When Ca on Y's site next to N on O's site in cubic Y2O3 (Ia-3) (charge +1, spin 1/2, on the Y site with 6 O at a mean 2.28 Å, about C1 symmetry, nucleus: Y with 5 O at 2.21 to 2.33 Å and 1 N at 2.61 Å, 2.61 Å from the atom with the most spin) is calculated with r2SCAN on HSE06 geometries (remark: the isotropic part lacks core polarization), the A_iso(⁸⁹Y) is -9.58 MHz and the anisotropic ⁸⁹Y hyperfine parameter b (A∥ = a + 2b) is -2.43 MHz.